First-principles data

Cd1 Fe4 O12 V2 (space group P6₃/mmc) / r2SCAN+U / calculated band gap: 2.09 eV
Bi2 Cs3 Cu1 S5 (space group R3m) / r2SCANh / formation energy: -0.87 eV per atom
Ti2FeRh2Sn2 (space group P-4m2) / DFT-r2SCAN / largest atomic moment: 2.61 μB / magnetisation: 0.00 T / size of the spin polarisation at Fermi level: 0.00 % / lead of parallel spins over the best other order: -151 meV per magnetic atom
CrSbO4 (space group P21212) / r2SCAN+U / magnetic moment: 0.00 μB per atom
Fe2 Mo1 O6 (space group C222) / r2SCAN+U / shear modulus: 67 GPa / Young's modulus: 171 GPa
Al1 Dy2 K1 O5 (space group I4/mcm) / DFT-r2SCAN / formation energy: -3.32 eV per atom
Sc2Nb3VN6 (space group P63/mcm), double counting: following, bands: pbesol, kelvin: 600 / PBEsol+DMFT at 600 K / magnetic ions' share of the states at the poorer edge of the gap by DMFT, taken as 0 if there is no gap or a wide band sets it: 0.00 %
Al1 Cu1 S1 Se1 (space group Pna2₁), (100) surface plane / DFT-r2SCAN / surface energy: 0.54 J/m²
TiNb4Te2S6 (space group P-1), (001) surface / DFT-r2SCAN / surface energy: 0.55 J/m²
GeS4 (space group I-4c2) / r2SCAN+rVV10 / magnetic moment: 0.00 μB per atom
Fe3NiN (space group Pm-3m) / DFT-r2SCAN / formation energy: -0.05 eV per atom
Be2 N3 P1 (space group Cmc2₁) / DFT-HSE06 / calculated band gap: 6.33 eV